{"compound": "Sn3Ti2O10", "space_group": "No. 136", "method": "r2SCAN", "volume [A^3/atom]": 11}
{"compound": "TaSiC2", "space_group": "No. 156", "system": "ε_biax = +0.5% in the (0001) plane", "method": "AM05", "volume [A^3/atom]": 12}